Simulation summary

## Hf₃Ge₂ in No. 127
DFT (r2SCAN) results
crystallographic density Dx: 12.09 g/cc
formation energy with respect to competing phases: -15 meV per atom
cohesion energy: 6.18 eV/atom
DOS(EF): 0.60 per eV per atom

## Th3Pd2Cu in P21/m
DFT (r2SCAN) results
crystallographic density Dx: 11.27 g/cc
formation energy with respect to competing phases: 13 meV per atom
cohesion energy: 5.53 eV/atom
DOS(EF): 0.76 per eV per atom

## Zr₄GaN₃ in No. 194
DFT (r2SCAN) results
crystallographic density Dx: 7.03 g/cc
formation energy with respect to competing phases: 33 meV per atom
cohesion energy: 6.61 eV/atom
DOS(EF): 0.24 per eV per atom

## Ni₁₂La₁₈O₄₁ in No. 8
DFT (r2SCAN) results
crystallographic density Dx: 7.06 g/cc
formation energy with respect to competing phases: 9 meV per atom
cohesion energy: 6.20 eV/atom

## CrGa15Si8Te8 in C2
r2SCAN+rVV10 results
crystallographic density Dx: 4.78 g/cc
formation energy with respect to competing phases: 107 meV per atom
cohesion energy: 3.50 eV/atom

## monoclinic cupric oxide
r2SCAN+U results
crystallographic density Dx: 6.22 g/cc
formation energy with respect to competing phases: 9 meV per atom
experimental value: density = 6.4 g/cm³ (293 to 298 K)

## TaMoO4 in Cmmm
r2SCAN+U results
crystallographic density Dx: 7.87 g/cc
formation energy with respect to competing phases: 30 meV per atom

## magnesium orthotellurate in No. 148
r2SCAN+rVV10 results
crystallographic density Dx: 4.50 g/cc
formation energy with respect to competing phases: -46 meV per atom
cohesion energy: 4.90 eV/atom
experimental value: density = 4.45 g/cm³ (single crystal, X-ray density, X-ray diffraction)

## AlSc₂Si₂ in No. 127
r2SCAN+rVV10 results
crystallographic density Dx: 3.33 g/cc
formation energy with respect to competing phases: -26 meV per atom
cohesion energy: 5.12 eV/atom
DOS(EF): 0.31 per eV per atom

## PbZnO3 in R-3
r2SCAN+rVV10 results
crystallographic density Dx: 8.77 g/cc
formation energy with respect to competing phases: 29 meV per atom
cohesion energy: 3.92 eV/atom

## SrSnP₂O₈ in No. 12
r2SCAN+rVV10 results
crystallographic density Dx: 4.20 g/cc
cohesion energy: 5.57 eV/atom
experimental value: SrSnP2O8 (C2/c): density = 4.146 g/cm³ (single crystal, 298 K, X-ray density, single-crystal X-ray diffraction)

## Ag₂BaSiS₄ in No. 23
r2SCAN+rVV10 results
crystallographic density Dx: 4.67 g/cc
formation energy with respect to competing phases: -25 meV per atom
cohesion energy: 4.28 eV/atom